Computed values

compound & system & functional & remark & log10(equilibrium coverage) of the molecularly adsorbed species at 250 °C, as a fraction of sites and with reactions neglected \\
\hline
methylated a-SiO2 slab modeling SiOCH, bearing 2.8 Si-CH3 groups and 1.4 OH groups per nm² & bis(ethylcyclopentadienyl)ruthenium adsorbed on a full inhibitor layer of (dimethylamino)dimethyl(3,3,3-trifluoropropyl)silane (bound by SiMe2(C2H4CF3)(NMe2) + H* → SiC5H10F3* + C2H7N; 0.7 per nm²), in-plane cell area 1.45 nm², pressure of the gas 10 Pa & transition-state theory on rev-vdW-DF2//r2SCAN+rVV10 & not checked against measurements; one patch of a glass that a learned potential made; the slab may have a lower form; with estimated vibrations & -8.7 \\